DFT results

With PBEsol on r2SCAN+rVV10 geometries, we obtain for free-standing wz-AlN(0001) (bulk space group P6_3mc, thickness of 7 cation layers) (2×2 cell, with 3 × (OH⁻ added on the positive face and H⁺ added on the negative face), doped with 1 Y for Al per 33 Å² cell, dopants in the outermost cation layer at the polarization's negative face) (remark: the same calculation in r2SCAN+rVV10 missed its lab check; includes a lasting rearrangement of the host) a segregation energy from the film's middle (negative if favorable) of 0.006 eV per Y.
Calculations on an O atom (bonded to 1 Ga at 1.89 Å, 1 Zn at 2.07 Å and 1 In at 2.07 Å; 2.8 Å from the defect's centre; 2.5 Å into the amorphous InGaZnO4 from the interface) at an O vacancy with added N (charge -1; at the interface) in a stack of SiO₂ on InGaZnO₄ (both amorphous) with r2SCAN ΔSCF on HSE06 geometries (remark: atoms' shifts narrowly missed their lab check; one small model of the interface; includes a wider rearrangement of the stack) yield a core-level O 1s binding-energy shift (relative to the same atom without the defect) of -0.45 eV.
With rev-vdW-DF2, we obtain for the reaction Hf(CH3O)(MeCp)2(CH3)(g) + SiH3CH3(g) → HfSi(s) + 2 cyclo[C(CH2)CHCHCHCH](g) + HCHO(g) + 2 H2(g) + 2 CH4(g) (remark: this method missed its lab check, putting depositions too far uphill) an electronic reaction energy of 4.66 eV, a reaction free energy with each gas at 1 bar (200 °C) of 1.06 eV, a reaction free energy with each gas at 1 bar (300 °C) of 0.41 eV and a reaction free energy with each gas at 1 bar (400 °C) of -0.25 eV.
With r²SCAN, we obtain for interstitial N at the coincidence interface of C54 TiSi2(001) with N-terminated wurtzite AlN(000-1) (one solute atom per 0.79 nm², matched at 4:9 surface cells, rotated by 0.1°, AlN strained by 2.5% and 1.9%, with a the shortest axis and c the longest) (remark: not checked against measurements; an idealized interface, with no sites tried inside the AlN; on the faces it's nearly two separate defects; the fracture surfaces are metastable; may depend strongly on the coverage; the conductor would break within itself first) a free-surface segregation energy from an interstitial site in bulk TiSi2 (negative if bound) (solute on the TiSi2 fracture surface) of -2.65 eV.
With r2SCAN+rVV10, we obtain for the reaction B-O + H2S → B-SH + H-O of one molecule with one B-O bond in B/P co-doped amorphous silica (3 B and 2 P per 14 Si, Si₂₈B₆P₄O₇₅ supercell) (at one 1.38 Å bond picked as typical, with the attacked B bonded to 3 O, and the leaving O to 1 B and 1 P at an angle of 142° to the bond, in the product) (remark: the glass is a bond-switching model) a distance from the attacked B to the leaving O of 2.60 Å, a distance from the attacked B to the molecule's S of 1.82 Å, a distance from the molecule's S to the transferred H of 3.44 Å and a distance from the leaving O to the transferred H of 0.98 Å.
With r2SCAN+rVV10, we obtain for Hf₀.₅Zr₀.₅O₂:(Ba,Ta) in the polar Pca2₁ phase, on 6.25% and 12.5% of cation sites respectively (stress-free, one quasi-random Hf13Zr13Ta4Ba2O64 cell, uniform polarization reversal through the tetragonal structure) a mean travel of the anions relative to the cations of 0.590 Å and an effective charge of an anion over its travel of -1.92 e.
Calculations on Al(N(CH₃)₂)2F/RuAl(110) (Al/Ru termination) with detailed balance with unit sticking on RPBE//rev-vdW-DF2 (remark: the same calculation in rev-vdW-DF2 missed its lab check on binding energies) yield a log10 of the desorption rate constant in s⁻¹ (200 °C) of 7.8, a log10 of the desorption rate constant in s⁻¹ (300 °C) of 9.8 and a log10 of the desorption rate constant in s⁻¹ (400 °C) of 11.2.
With r²SCAN, we obtain for Cl diffusion along the coincidence interface of Ir(111) with Si-terminated 3C-SiC(111) (matched at 4:3 surface cells, rotated by 30°, SiC strained by 1.9% and 1.9%) (remark: this method missed its lab check; an idealized interface) an energy of the substitutional Cl above the most stable state of Cl there of 0.56 eV and an energy of the pair of substitutional Cl and a vacancy on Ir sites above the most stable state of Cl there of 0.00 eV.
With RPBE, we obtain for diffusion of the Si self-interstitial along the Σ11 (113)[1-10] symmetric tilt grain boundary in fluorite CoSi2 (remark: not checked against measurements; the defect's lowest form includes an antisite, and might come apart) a segregation energy from the same defect in bulk CoSi2 (negative if bound) of -0.13 eV.
With ωB97M-V/SMD//B3LYP-D4, we obtain for the solution-phase (water) oxidation of the Si-C bond of Si(OSiH₃)(OH)₂-CH₃, a low-k organosilicate cluster model, by ethaneperoxoic acid (3 further explicit waters, etchant at 1 mol/L, multistep oxidation) (remark: this method missed its lab check; probably too high, as this functional overestimates saddles with a long O-O bond) an electronic energy of the second transition state relative to the separated reactants (C-O forms, Si-C breaks, O-O breaks and 3 H transfers) of 97.5 kJ/mol.
With r2SCAN + transition-state theory, we obtain for oxygen vacancy in amorphous mixed In–Zn oxide, metal ratio In:Zn = 1:2 (mean over sites) (remark: a learned potential made the glass; not checked against measurements) a log10 of the lowest-barrier hop's rate per second (charge +2, the vacancy moves, at 100 °C) of 6.1, a log10 of the lowest-barrier hop's rate per second (charge +2, the vacancy moves, at 250 °C) of 8.1 and a log10 of the lowest-barrier hop's rate per second (charge +2, the vacancy moves, at 400 °C) of 9.2.
Calculations on the gas-phase reaction Ir(acac)(CO)₂ + AlH(CH₃)₂ → IrH(CO)₂ + Al(acac)(CH₃)₂ (acac: acetylacetonate) with transition-state theory with Eckart tunneling on ωB97M-V//ωB97X-D3(BJ) (remark: not checked against measurements; a lower saddle may exist; overstated, as the saddle lies below the reactants) yield a log10 of the reaction probability per collision (100 °C, high-pressure limit) of 0.0, a log10 of the reaction probability per collision (200 °C, high-pressure limit) of -0.4, a log10 of the reaction probability per collision (300 °C, high-pressure limit) of -1.2 and a log10 of the reaction probability per collision (400 °C, high-pressure limit) of -1.9.